Q: What does GGA-PBEsol give for tetragonal La4Zr4BiPb3 (space group I4mm)?
A: The longitudinal speed of sound in a polycrystal is 3.260 km/s, the transverse speed of sound in a polycrystal is 1.484 km/s and the elastic Debye temperature is 162.8 K.

Q: What does PET-MAD-S 1.6 (machine-learned potential) give for orthorhombic GaAl3Sb3As (space group Pmm2)?
A: The longitudinal speed of sound in a polycrystal is 4.614 km/s, the transverse speed of sound in a polycrystal is 2.618 km/s and the elastic Debye temperature is 286.4 K.

Q: What does GGA-PBEsol give for AlGa3S2Se4 (space group Cm)?
A: The longitudinal speed of sound in a polycrystal is 3.356 km/s, the transverse speed of sound in a polycrystal is 1.741 km/s and the elastic Debye temperature is 193.2 K.

Q: What does GGA-PBEsol give for orthorhombic Na2LiO9 (space group Imm2)?
A: The longitudinal speed of sound in a polycrystal is 4.614 km/s, the transverse speed of sound in a polycrystal is 2.437 km/s and the elastic Debye temperature is 356.1 K.

Task: estimate the GGA-PBEsol result for monoclinic CaY3Pt4Cd2 (space group C2).
Answer: longitudinal speed of sound in a polycrystal 3.870 km/s, transverse speed of sound in a polycrystal 1.867 km/s and elastic Debye temperature 225.6 K

Q: What does GGA-PBEsol give for orthorhombic Ta5Co (space group Cmmm)?
A: The longitudinal speed of sound in a polycrystal is 4.407 km/s, the transverse speed of sound in a polycrystal is 2.158 km/s and the elastic Debye temperature is 284.0 K.

Task: estimate the MACE-MPA-0 (machine-learned potential) result for LaAgZnIn (space group F-43m).
Answer: longitudinal speed of sound in a polycrystal 3.414 km/s, transverse speed of sound in a polycrystal 1.746 km/s and elastic Debye temperature 204.6 K

Task: estimate the PET-OMat-S (machine-learned potential) result for MgYPt4 (space group F-43m).
Answer: longitudinal speed of sound in a polycrystal 4.269 km/s, transverse speed of sound in a polycrystal 2.220 km/s and elastic Debye temperature 281.3 K

Task: estimate the GGA-PBEsol result for Hf2NbRh6Zn3 (space group Immm).
Answer: longitudinal speed of sound in a polycrystal 4.859 km/s, transverse speed of sound in a polycrystal 2.076 km/s and elastic Debye temperature 285.0 K

Q: What does MACE-MPA-0 (machine-learned potential) give for GaSbO4 (space group F-43m)?
A: The longitudinal speed of sound in a polycrystal is 5.916 km/s, the transverse speed of sound in a polycrystal is 2.466 km/s and the elastic Debye temperature is 279.4 K.

Task: estimate the SevenNet-0 (machine-learned potential) result for Ga4AsBi3 (space group P-43m).
Answer: longitudinal speed of sound in a polycrystal 2.892 km/s, transverse speed of sound in a polycrystal 1.391 km/s and elastic Debye temperature 148.6 K

Q: What does GGA-PBEsol give for monoclinic Mg2Sb2SeS3I2 (space group Cm)?
A: The longitudinal speed of sound in a polycrystal is 3.852 km/s, the transverse speed of sound in a polycrystal is 2.246 km/s and the elastic Debye temperature is 254.1 K.

Q: What does LDA give for cubic ScPtBi (space group F-43m)?
A: The longitudinal speed of sound in a polycrystal is 3.997 km/s, the transverse speed of sound in a polycrystal is 2.064 km/s and the elastic Debye temperature is 246.8 K.

Task: estimate the GGA-PBEsol result for monoclinic SrCa2PbTe2Se2 (space group P2/m).
Answer: longitudinal speed of sound in a polycrystal 3.814 km/s, transverse speed of sound in a polycrystal 2.183 km/s and elastic Debye temperature 231.4 K

Q: What does GGA-PBEsol give for monoclinic BeZnTeSe (space group Cc)?
A: The longitudinal speed of sound in a polycrystal is 4.538 km/s, the transverse speed of sound in a polycrystal is 2.568 km/s and the elastic Debye temperature is 303.6 K.

Task: estimate the GGA-PBEsol result for Be4SO7 (space group F-43m).
Answer: longitudinal speed of sound in a polycrystal 11.00 km/s, transverse speed of sound in a polycrystal 6.517 km/s and elastic Debye temperature 1080 K

Q: What does PET-OMat-S (machine-learned potential) give for cubic MgZrAuAg (space group F-43m)?
A: The longitudinal speed of sound in a polycrystal is 3.893 km/s, the transverse speed of sound in a polycrystal is 1.830 km/s and the elastic Debye temperature is 229.4 K.

Task: estimate the GGA-PBEsol result for monoclinic CuAg2Al3S6 (space group C2).
Answer: longitudinal speed of sound in a polycrystal 5.401 km/s, transverse speed of sound in a polycrystal 2.512 km/s and elastic Debye temperature 311.6 K

Task: estimate the SevenNet-0 (machine-learned potential) result for cubic YNi4Cu (space group F-43m).
Answer: longitudinal speed of sound in a polycrystal 5.093 km/s, transverse speed of sound in a polycrystal 2.236 km/s and elastic Debye temperature 315.4 K

Q: What does GGA-PBEsol give for MgCdZn3SSe4 (space group Cm)?
A: The longitudinal speed of sound in a polycrystal is 4.331 km/s, the transverse speed of sound in a polycrystal is 2.166 km/s and the elastic Debye temperature is 252.6 K.

Q: What does HSE give for CrMoNi8 (space group P4/m)?
A: The longitudinal speed of sound in a polycrystal is 6.197 km/s, the transverse speed of sound in a polycrystal is 3.099 km/s and the elastic Debye temperature is 467.6 K.

Task: estimate the MACE-MPA-0 (machine-learned potential) result for cubic MgGa5O8 (space group F-43m).
Answer: longitudinal speed of sound in a polycrystal 6.495 km/s, transverse speed of sound in a polycrystal 3.494 km/s and elastic Debye temperature 523.8 K

Q: What does HSE give for CaNiPt2Al2 (space group Cmmm)?
A: The longitudinal speed of sound in a polycrystal is 5.153 km/s, the transverse speed of sound in a polycrystal is 2.974 km/s and the elastic Debye temperature is 385.1 K.

Q: What does SevenNet-0 (machine-learned potential) give for orthorhombic Al3BSb3As (space group Amm2)?
A: The longitudinal speed of sound in a polycrystal is 4.610 km/s, the transverse speed of sound in a polycrystal is 2.240 km/s and the elastic Debye temperature is 256.5 K.

Q: What does GGA-PBEsol give for triclinic In2LuAlSe5S (space group P1)?
A: The longitudinal speed of sound in a polycrystal is 4.187 km/s, the transverse speed of sound in a polycrystal is 2.103 km/s and the elastic Debye temperature is 244.4 K.

Task: estimate the GGA-PBEsol result for monoclinic Bi2TaNbO8 (space group C2).
Answer: longitudinal speed of sound in a polycrystal 5.123 km/s, transverse speed of sound in a polycrystal 2.624 km/s and elastic Debye temperature 372.0 K

Q: What does PET-OMat-S (machine-learned potential) give for cubic TiRuIrAl (space group F-43m)?
A: The longitudinal speed of sound in a polycrystal is 5.916 km/s, the transverse speed of sound in a polycrystal is 3.349 km/s and the elastic Debye temperature is 458.3 K.

Task: estimate the PET-MAD-S 1.6+D3(BJ) (machine-learned potential) result for Ba4S3Se (space group Pm-3m).
Answer: longitudinal speed of sound in a polycrystal 4.275 km/s, transverse speed of sound in a polycrystal 2.508 km/s and elastic Debye temperature 257.0 K

Q: What does MACE-MPA-0 (machine-learned potential) give for cubic V3In (space group Pm-3n) (remark: doubtful: the cell is unstable against strain in DFT)?
A: The longitudinal speed of sound in a polycrystal is 5.143 km/s, the transverse speed of sound in a polycrystal is 2.089 km/s and the elastic Debye temperature is 283.9 K.

Task: estimate the GGA-PBEsol result for monoclinic MgHgZn2Te2Se2 (space group C2).
Answer: longitudinal speed of sound in a polycrystal 3.574 km/s, transverse speed of sound in a polycrystal 1.786 km/s and elastic Debye temperature 197.3 K

Q: What does MACE-MPA-0 (machine-learned potential) give for triclinic In2Ga2Al2Sb5As (space group P1)?
A: The longitudinal speed of sound in a polycrystal is 3.932 km/s, the transverse speed of sound in a polycrystal is 2.123 km/s and the elastic Debye temperature is 225.7 K.

Task: estimate the GGA-PBEsol result for cubic ordered Li3Sb0.75As0.25 (space group Pm-3m).
Answer: longitudinal speed of sound in a polycrystal 4.746 km/s, transverse speed of sound in a polycrystal 2.981 km/s and elastic Debye temperature 385.1 K